DFT results

HSE06 (relaxed in HSE06) run on an O vacancy holding one H in amorphous InGaZnO4 (cooled at 270 K/ps) (remark: a learned potential made the glass; not checked against measurements; leaves out levels buried in the valence band; some of its traps are shallow in r2SCAN, and may ionise in a larger cell) finished: inter-site standard deviation of the occupied defect-state Kohn-Sham eigenvalue, charge -1 = 0.38 eV